{"compound": "monoclinic titania", "space_group": "No. 5", "method": "r2SCAN", "formation energy [eV/atom]": -3.18, "experiment": "TiO2 (rutile, P42/mnm): formation enthalpy -944 kJ/mol (298 K)"}
{"compound": "triclinic BaY2Mg2C3", "space_group": "No. 1", "method": "r2SCAN", "formation energy [eV/atom]": -0.25}
{"compound": "tetragonal CrTeAt", "space_group": "No. 109", "method": "r2SCAN+rVV10", "formation energy [eV/atom]": -0.42}
{"compound": "rhombohedral K4CdSbAs", "space_group": "No. 160", "method": "r2SCAN", "formation energy [eV/atom]": -0.55}
{"compound": "triclinic HfZr3O8", "space_group": "No. 2", "method": "r2SCAN", "formation energy [eV/atom]": -3.76}
{"compound": "alpha-zinc pyrovanadate", "method": "r2SCAN", "formation energy [eV/atom]": -2.24}
{"compound": "triclinic SrAcFeTaO6", "space_group": "No. 2", "method": "r2SCAN+U", "formation energy [eV/atom]": -3.17}
{"compound": "orthorhombic Sr2Th4H13", "space_group": "No. 25", "method": "r2SCAN", "formation energy [eV/atom]": -0.59}
{"compound": "hexagonal Mg3O2Se", "space_group": "No. 193", "method": "r2SCAN+rVV10", "formation energy [eV/atom]": -2.16}
{"compound": "CoPd5Si2", "space_group": "P-1", "method": "r2SCAN", "formation energy [eV/atom]": -0.47}
{"compound": "monoclinic SrGa2GeN4", "space_group": "No. 9", "method": "r2SCAN", "formation energy [eV/atom]": -0.64}
{"compound": "Bi2InO2S2Cl", "space_group": "I4mm", "method": "r2SCAN+rVV10", "formation energy [eV/atom]": -1.12}
{"compound": "Fe3CrO6", "space_group": "Cm", "method": "r2SCAN+U", "formation energy [eV/atom]": -1.82}
{"compound": "monoclinic IrSbTe3", "space_group": "No. 7", "system": "NM calculation", "method": "r2SCAN+rVV10", "formation energy [eV/atom]": -0.19}
{"compound": "trigonal Si3BP5", "space_group": "No. 164", "method": "r2SCAN+rVV10", "formation energy [eV/atom]": -0.16}
{"compound": "CaLu2(NO3)8", "space_group": "I-4", "method": "HSE06", "formation energy [eV/atom]": -0.95}